Simulation summary

bismuth magnesium indium oxide BiMg₂InO₆ (#146) / DFT-r2SCAN / bismuth electric field gradient (Vzz): 6.17 ×10²¹ V/m² / asymmetry parameter η of the Bi EFG tensor: 0.00 / Bi quadrupolar coupling magnitude: 62.9 MHz / Bi NQR frequency ν_NQR (highest line): 10.5 MHz / indium electric field gradient (Vzz): 5.92 ×10²¹ V/m² / asymmetry parameter η of the In EFG tensor: 0.00
Mg-Ti-Ru-Rh compound MgTiRuRh (#216) / DFT-r2SCAN / average Mg Bader charge: 1.58 e / average Ti Bader charge: 1.46 e / average Ru Bader charge: -1.46 e / average Rh Bader charge: -1.58 e
ThRh3 (Pm-3m) / DFT-r2SCAN / thorium 6d density of states at the Fermi energy per eV per thorium atom: 0.33 / thorium 5f density of states at the Fermi energy per eV per thorium atom: 0.083 / rhodium 4d density of states at the Fermi energy per eV per rhodium atom: 0.75
yttrium vanadium tin germanide YV₆Sn₄Ge₂ (#191) / DFT-r2SCAN / calculated VBM–CBM gap: 0.00 eV
Y-Zr-Pt compound Y₂ZrPt₉ (#123) / DFT-r2SCAN / NN Pt–Pt separation: 2.82 Å / closest Zr–Pt contact distance: 2.82 Å / closest Y–Pt contact distance: 2.88 Å
La-Mg-Rh compound LaMg₄Rh (#51) / DFT-r2SCAN (remark: metallic, and in good metals electrons carry most of the heat) / ratio of bulk to shear moduli (K/G): 2.15 / speed of longitudinal sound waves: 4.39 km/s / vt: 2.35 km/s / Debye sound velocity vD: 2.63 km/s / T_Debye: 274 K / κph,min: 0.62 W/m·K
KSnIO6 (P312) / DFT-HSE06 / calculated VBM–CBM gap: 4.23 eV
As₂OTi₆ (#12) / DFT-r2SCAN (remark: metallic, and in good metals electrons carry most of the heat) / ratio of bulk to shear moduli (K/G): 1.97 / speed of longitudinal sound waves: 6.80 km/s / vt: 3.74 km/s / Debye sound velocity vD: 4.17 km/s / T_Debye: 508 K / κph,min: 1.3 W/m·K